Compound & Case & Theory & Remark & Bader charge of Al (ground state) [e] & Bader charge of Al (with the core hole, counting its charge) [e] \\
\hline
bare Al(111) & surface Al atom (bonded to 5 Al, and to C and Zn of the adsorbate; 0.6 Å above the adsorbate-free surface's top heavy atom) beside the adsorbed product of the step ZnEt* → Zn* + Et* (earlier: ZnEt2 dissociates at its bond to Et), coverage 0.91 per nm² & r²SCAN on r²SCAN+rVV10 geometries & the product may have lower forms & 1.15 & -0.19 \\
AlN(0001) with 0.75 F per top-layer Al atom & surface Al atom (bonded to 3 N, and to F of the adsorbate; 1.7 Å below the adsorbate-free surface's top heavy atom) beside reacted CF2 (split into C (on Al and N) and 2 × F (on Al)), adsorbed at a surface density of 1.00 × 10¹⁴ per cm² & r²SCAN on r²SCAN+rVV10 geometries & the slab has an unscreened polarization field; other products may be lower & 2.44 & 2.79 \\
bare α-Al2O3(0001) & surface Al atom (bonded to 3 O, and to Cl of the adsorbate; 0.5 Å above the adsorbate-free surface's top heavy atom) beside reacted WOCl4 (split into Cl2OW (on Al and O) and 2 × Cl (on Al)), coverage 0.73 per nm² & r²SCAN on r²SCAN+rVV10 geometries & other products may be lower & 2.47 & 2.90 \\